Calculated properties

The etch step (*Si)2(*SiCl)SiCl + CF2(g) → (*Si)(*SiCl)SiCl-CF2-*Si (CF2 inserting into the Si-Si back bond) on dimerized Si(100)-(2×1) with one terminal Si-Cl bond per dimer atom (1.18 nm² cell) was studied in r²SCAN+rVV10, where its Δμ_z per cell (TS − initial surface, z pointing out of the surface) equals 0.07 e Å, its Hirshfeld charge of the reacting C in the TS equals 0.10 e and its change in surface-normal dipole per cell with products adsorbed vs. the pre-reaction surface (outward positive) equals -0.03 e Å. Within r²SCAN+rVV10, the etch step (*O)3Ti(OH) + HF(g) + H2O(g) → (*O)3TiF + H2O(g) + H2O(g) (HF replacing OH, with H2O as the proton's relay; Ti in place of the reacting Si atom) on α-cristobalite SiO2(101) with 4.9 single silanols per nm² (1.63 nm² cell) is found to have an outward dipole difference per cell, μ_final − μ_initial, between the surfaces after and before the step, with any gaseous product desorbed of 0.02 e Å.